Computed values

KP in P212121, Si_{P} center (6-fold site), 1-in-16 replacement by r2SCAN+D3(BJ)-ATM -> net μ_spin per cell 1 μ_B, maximum spin magnetic moment on a single atom 0.201 μ_B
Pt2S3Se, neutral S_{Se} center in a sheet, 36-atom supercell by optPBE-vdW (remark: doubtful) -> ionization potential (IP) 6.29 eV
KAt in Fm-3m, neutral V_{At} center, 32-atom supercell by DD-RSH-CAM -> calculated largest eigenvalue gap in the neighborhood of the Fermi level 3.554 eV, calculated highest occupied to lowest unoccupied eigenvalue gap 1.157 eV, net μ_spin per cell 1 μ_B, maximum spin magnetic moment on a single atom 0.005 μ_B
Nb2AlC MAX phase in P63/mmc, Ru substituting for Al, 1 in 8 by r2SCAN meta-GGA -> a-axis lattice constant 3.106 Å, lattice parameter c 13.92 Å, ⟨d⟩ from the doped site to its 12 NNs 2.981 Å, change in average atomic volume -0.136 %
Ca2ZnN2 in I4/mmm, Cu_{Zn} center, 1-in-5 replacement by PBE0 (remark: doubtful: a missing or small moment may come from starting with too little spin, or none) -> net μ_spin per cell 0.000 μ_B, maximum spin magnetic moment on a single atom 0.000 μ_B
TaCrAlC, (10-10)-oriented film, thickness: approx. 8 Å, indexing: ordered cell by PBEsol+DMFT -> long-time d-shell moment in the paramagnet (maximum over sites) 2.321 μ_B, largest instantaneous d-shell magnetic moment 2.929 μ_B
A15 V3Ge in Pm-3n, Sn substituting for Ge, 1 in 8 by r2SCAN+SOC -> mean density of states in a window of roughly ±0.4 eV centred on EF 1.158 states/eV per atom
Pb2Sn2S3Se in P4mm, (110) surface, 5.9 Å film by GGA-PBEsol -> ionization potential (IP) 4.25 eV
Cd3ZnS3Te in P3m1, Ga_{Zn} center, 1-in-4 replacement by GGA-PBEsol (remark: doubtful: the moment doesn't fit the electron count, so bands are partly filled on this k-mesh) -> net μ_spin per cell 0.667 μ_B, maximum spin magnetic moment on a single atom 0.147 μ_B
KMnSbI6 in P312, (11-20) face, 3.8 Å slab by GGA-PBEsol (remark: doubtful: a label or description may not fit the structure that was computed) -> ionization potential (IP) 5.75 eV
ZrSe2I2, Te_{Se} center (site 1 of 2) in a sheet, 1-in-12 replacement by SCAN+rVV10 (remark: doubtful) -> electron affinity 4.46 eV
NiAs-type SnCu in P63/mmc, Au_{Sn} center, 1-in-16 replacement by r2SCAN meta-GGA -> energy of substitution 0.30 eV
NiCN2 in Cmcm, As_{N} center, 1-in-16 replacement by vdW-DF-C09 (remark: doubtful: it includes the strain energy of another functional's geometry) -> energy of substitution 3.35 eV
K4AgAuP2 in C2/m, neutral V_{Ag} center, 32-atom supercell by GGA-PBEsol (remark: doubtful: the moment doesn't fit the electron count, so bands are partly filled on this k-mesh) -> calculated largest eigenvalue gap in the neighborhood of the Fermi level 0.763 eV, calculated highest occupied to lowest unoccupied eigenvalue gap 0.000 eV
Hf3NbCN2 in Imm2, (010) surface, 6.8 Å film by GAM -> mean density of states in a window of roughly ±0.2 eV centred on EF 0.416 states/eV per atom
Zr5GeSb3 in P63/mcm, Si_{Sb} center, 1-in-12 replacement by GGA-PBEsol -> mean density of states in a window of roughly ±0.4 eV centred on EF 0.462 states/eV per atom
LaAuAs in P3m1 by PET-OMAD-S (machine-learned potential) -> bulk modulus 85 GPa
SnSi13 in I-4m2, neutral H_{i} center, 28-atom supercell by r2SCAN meta-GGA -> calculated largest eigenvalue gap in the neighborhood of the Fermi level 0.216 eV, calculated highest occupied to lowest unoccupied eigenvalue gap 0.000 eV
TaNbCAs in P-3m1, Ge_{As} center, 1-in-8 replacement by r2SCAN+SOC -> energy of substitution 0.62 eV
Ta2NbSe12I in P-421c by GGA-PBEsol -> ρ 6.051 g/cm3, nearest-neighbor distance averaged over all atoms 2.485 Å, a-axis lattice constant 9.386 Å, lattice parameter c 19.06 Å, mean bond length at the Nb site for 8-fold coordination 2.653 Å, mean bond length at the Ta site for 8-fold coordination 2.646 Å
L21 ScNi2Al by DFT-LDA -> mean density of states in a window of roughly ±0.4 eV centred on EF 0.639 states/eV per atom
U2Ni12P7 in P-6, La_{U} center (18-fold site), 1-in-4 replacement by GGA-PBEsol (remark: doubtful) -> mean density of states in a window of roughly ±0.4 eV centred on EF 0.926 states/eV per atom, near-EF spin polarization 26.11 %, net μ_spin per cell 6.085 μ_B
PuOsB4 in Cmmm by PBEsol+SOC (remark: not the ground state) -> calculated Eg 0.00 eV
LiFeO3 in Pnna, (100) face, 7.1 Å slab by r2SCAN+rVV10 (remark: not the ground state) -> ionization potential (IP) 7.07 eV